Calculated properties

AuCu3-type YIn3 (Pm-3m) by PW91 → formation energy from the elements -0.43 eV/atom
AlAs (Cmcm, orthorhombic) by WC (remark: doubtful: it includes the strain energy of another functional's geometry) → formation energy from the elements -0.24 eV/atom [lab value: AlAs (F-43m): formation enthalpy -28 kcal/mol]